SrSeS (Cc) by MACE-MPA-0 (machine-learned potential) (remark: without LO-TO splitting) → highest phonon wavenumber at q = 0 (without LO–TO splitting) 304 cm^-1
CuO (Cmce) by LDA → electronic DOS in a window of about ±0.4 eV centered on the Fermi energy 0.765 states/eV per atom